Simulation summary

With HSE06, we obtain for Pt replacing Ga in cubic GaP (charge-state-specific ground-state geometry) (remark: the spin is unsure; not checked against measurements) a ΔE^f (q = +1, EF = Ev, hydrostatic, ΔV/V0 = -1.5%) of -16 meV, a ΔE^f (q = +1, EF = Ev, hydrostatic, ΔV/V0 = +1.5%) of 16 meV, a formation energy shift for q = +1 at EF = EV under -2% in-plane biaxial strain on (001), energetically preferred orientation of -232 meV, a formation energy shift for q = +1 at EF = EV under +2% in-plane biaxial strain on (001), energetically preferred orientation of 27 meV and a formation energy at -1% strain under [110] uniaxial stress relative to the unstrained crystal, charge state +1, energetically most favourable orientation, Fermi level at the valence band maximum of -13 meV.
With HSE06, we obtain for a defect pair of Be replacing In and Si replacing In in cubic InP [F-43m] (charge-state-specific ground-state geometry) a hydrostatic strain-induced shift in formation energy for charge state q = 0 at ΔV/V = -1.5% of -278 meV, a hydrostatic strain-induced shift in formation energy for charge state q = 0 at ΔV/V = +1.5% of 264 meV, a ΔEf at -2% biaxial strain in the (001) plane, lowest-energy defect orientation, q = 0 of -355 meV, a ΔEf at +2% biaxial strain in the (001) plane, lowest-energy defect orientation, q = 0 of 324 meV, an E_form(ε = -1%) − E_form(ε = 0), uniaxial σ ∥ [110], q = 0, lowest-energy orientation of -87 meV and an E_form(ε = +1%) − E_form(ε = 0), uniaxial σ ∥ [110], q = 0, lowest-energy orientation of 79 meV.
With HSE06, we obtain for Li on Ga's site next to Sn on Ga's site in β-Ga2O3 [C2/m] (in its lowest form at each charge) (remark: not checked against measurements) a ΔE^f (q = -1, EF = Ev, hydrostatic, ΔV/V0 = -1.5%) of 141 meV, a ΔE^f (q = -1, EF = Ev, hydrostatic, ΔV/V0 = +1.5%) of -148 meV, a change in defect formation energy at -2% biaxial strain in the (001) plane for charge state -1, with the Fermi level at the VBM of 211 meV, a change in defect formation energy at +2% biaxial strain in the (001) plane for charge state -1, with the Fermi level at the VBM of -384 meV, a change in defect formation energy at -1% strain under uniaxial stress along [100], charge state -1, Fermi level at the VBM of 29 meV and a change in defect formation energy at +1% strain under uniaxial stress along [100], charge state -1, Fermi level at the VBM of -34 meV.
Calculations on a defect pair of Hf replacing Al and N replacing O in θ-Al2O3 [C2/m] (charge-state-specific ground-state geometry) with HSE06 (remark: the supercell may bias an open shell's anisotropy; not checked against measurements) yield a ΔE^f (q = -1, EF = Ev, hydrostatic, ΔV/V0 = -1.5%) of 280 meV, a ΔE^f (q = -1, EF = Ev, hydrostatic, ΔV/V0 = +1.5%) of -273 meV, a change in defect formation energy at -2% biaxial strain in the (001) plane for charge state -1, with the Fermi level at the VBM of 685 meV, a change in defect formation energy at +2% biaxial strain in the (001) plane for charge state -1, with the Fermi level at the VBM of -663 meV, a change in defect formation energy at -1% strain under uniaxial stress along [100], charge state -1, Fermi level at the VBM of 105 meV and a change in defect formation energy at +1% strain under uniaxial stress along [100], charge state -1, Fermi level at the VBM of -103 meV.
With HSE06, we obtain for Ti on Al's site in rhombohedral LaAlO3 [R-3c] (in its lowest form at each charge) (remark: rough, as the host's stress is far from linear; the supercell may bias an open shell's anisotropy; not checked against measurements) a hydrostatic strain-induced shift in formation energy for charge state q = 0 at ΔV/V = -1.5% of 169 meV, a hydrostatic strain-induced shift in formation energy for charge state q = 0 at ΔV/V = +1.5% of -162 meV, a ΔE_form (+2% biaxial strain, (001) plane, q = 0) of -446 meV, an E_form(ε = -1%) − E_form(ε = 0), uniaxial σ ∥ [100], q = 0, lowest-energy orientation of 26 meV and an E_form(ε = +1%) − E_form(ε = 0), uniaxial σ ∥ [100], q = 0, lowest-energy orientation of -48 meV.